DFT results

[r2SCAN+rVV10] Pt3Sn(111)/platinum silicide (011) interface (remark: this method failed its lab check): ideal work of separation = 3.02 J/m2, W_adh (upper limit 2 × metal surface energy) = 3.02 J/m2, contact angle θ = 40 deg
[r2SCAN+rVV10] titanium(0001)/tantalum hemicarbide (01−12) interface (remark: this method failed its lab check): ideal work of separation = 4.19 J/m2, W_adh (upper limit 2 × metal surface energy) = 4.19 J/m2, contact angle θ = 42 deg
[r2SCAN+rVV10] Si3Ge(112) [P-4m2] [diamond structure (110)]/copper aluminum diselenide (110) [I-42d] interface: work of separation W_sep = 1.81 J/m2, minimum distance across the interface = 2.24 Å, dipole at the interface = 0.26 eV
[r2SCAN+rVV10] copper indium telluride (110) [I-42d]/LuNiSb(110) [F-43m] interface: ideal work of separation = 1.73 J/m2, minimum interfacial distance = 2.59 Å, interfacial dipole energy = 0.28 eV
[r2SCAN+rVV10] NbRu(101) [P4/mmm]/zinc chloride (010) [Pna21] interface (remark: this method failed a lab check: work of separation): ideal work of separation = 1.47 J/m2
[r2SCAN+rVV10] scandium(III) sulfide (001) [Fddd]/indium arsenide (110) [F-43m] interface: ideal work of separation = 0.40 J/m2, minimum interfacial distance = 2.75 Å, interfacial dipole energy = -0.23 eV
[r2SCAN+rVV10] titanium disilicide (111) [Fddd]/titanium dioxide (100) [P42/mnm] interface (remark: this method failed a lab check: work of separation): ideal work of separation = 0.99 J/m2
[r2SCAN+rVV10] Pnma GeS(100) on Fm-3m MgS(100): ideal work of separation = 0.34 J/m2, minimum interfacial distance = 3.07 Å, interfacial dipole energy = 0.26 eV
[r2SCAN+rVV10] I4/mmm NbGa3(001) on Pnma SrHfO3(010) (remark: this method failed a lab check: work of separation): ideal work of separation = 1.19 J/m2
[r2SCAN+rVV10] YPd3(110) [Pm-3m]/calcium magnesium nitride (10-11) [P-3m1] interface (remark: this method failed a lab check: work of separation): ideal work of separation = 1.61 J/m2
[r2SCAN+rVV10] P-3m1 Sb2Te(0001) on P-31c Ti6O(0001): ideal work of separation = 2.28 J/m2, minimum interfacial distance = 2.72 Å, Φ(Sb2Te) − Φ(Ti6O) = -0.07 eV
[r2SCAN+rVV10] silver(001)/titanium nitride (110) interface: ideal work of separation = 1.93 J/m2, W_adh (upper limit 2 × metal surface energy) = 1.93 J/m2, contact angle θ = 61 deg, metal–substrate distance = 2.35 Å